- Pb3Hf3N8 (Imm2), on the lattice of Zr3Hf3N8: DFT-PBE polycrystalline shear modulus in the Voigt-Reuss-Hill approximation 66.56 GPa, modulus of elasticity (Hill average) 181.3 GPa, Poisson's ratio from the Hill-averaged bulk and shear moduli 0.362, aggregate compressional wave velocity VP 5.262 km s⁻¹, transverse acoustic velocity vT in polycrystalline form 2.449 km s⁻¹
- NbSnC2 (R3m, No. 160): PET-OMAD-S (machine-learned potential) polycrystalline shear modulus in the Voigt-Reuss-Hill approximation 47.93 GPa, modulus of elasticity (Hill average) 130.6 GPa, elastic tensor component C11 252.1 GPa, elastic tensor component C12 116.9 GPa, elastic tensor component C13 102.9 GPa, elastic tensor component C33 268.4 GPa
- YScGe (I4/mmm): DFT-PBE unit cell dimension a 4.252 Å, c 15.51 Å, crystallographic density Dx 4.889 g/cm³, average nearest-neighbour interatomic distance 2.953 Å
- ordered RuCl0.5Br2.5 (Amm2, No. 38), -1.5% uniaxial strain along [100]: PBE+D3(BJ) cell volume per atom 25.2 Å3/atom
- Sc2GaN3 (I4/mmm, No. 139): PET-MAD-S 1.6 (machine-learned potential) formation energy per atom -1.51 eV per atom
- LaSbSc2O6 (R32, No. 155), at 16 GPa: GW (G0W0 from PBE) calculated lowest direct bandgap 1.620 eV
- TiCuAl2 (R3m, No. 160): PET-OMat-S (machine-learned potential) polycrystalline shear modulus in the Voigt-Reuss-Hill approximation 37.83 GPa, modulus of elasticity (Hill average) 100.9 GPa, elastic tensor component C11 140.5 GPa, elastic tensor component C12 98.49 GPa, elastic tensor component C13 48.00 GPa, elastic tensor component C33 246.1 GPa
- LaSbIn2O6 (P-3m1, No. 164): MACE-MPA-0+D3(BJ) (machine-learned potential) formation energy per atom -2.10 eV per atom
- α-sodium aluminate, +1.2% biaxial strain in the (0001) plane: PET-OMat-S (machine-learned potential) strain energy per atom 3.320 meV per atom, mean in-plane normal stress in the tension-positive convention 4.444 GPa
- ordered GaP0.5As0.5 (F-43m, No. 216): GFN1-xTB (tight binding) cell volume per atom 23.2 Å3/atom
- post-perovskite calcium iridate, at 12 GPa: DFT (r2SCAN) (remark: doubtful) DOS near EF (about ±0.2 eV) 0.292 states/eV per atom, maximum spin magnetic moment on a single atom 0.612 μB
- barium titanate (Amm2, No. 38): GW (G0W0 from LDA) calculated lowest direct bandgap 4.167 eV [lab value: BaTiO3 (tetragonal, P4mm): smallest direct gap = 3.13 eV (single crystal, 298 K, from k^2 extrapolation, optical absorption edge)]
- LuCo9Si4 (I4/mcm, No. 140): DFT-PBE maximum spin magnetic moment on a single atom 0.940 μB
- ordered PbS0.2Te0.8 (I4/mmm, No. 139): DFT (r2SCAN) calculated lowest direct bandgap 0.720 eV
- ordered Li3OCl0.5Br0.5 (P4/mmm, No. 123), +2% biaxial strain in the (001) plane: DFT (r2SCAN) unit cell dimension a 3.980 Å, c 7.707 Å, crystallographic density Dx 2.571 g/cm³, average nearest-neighbour interatomic distance 2.114 Å, shortest Li–neighbor distance in the first coordination shell 1.893 Å, maximum distance from Li to its first-shell neighbors 1.990 Å
- ScZnInO4 (R3m), +0.75% biaxial strain in the (11-20) plane: DFT-PBEsol electron effective mass m* 0.25 m₀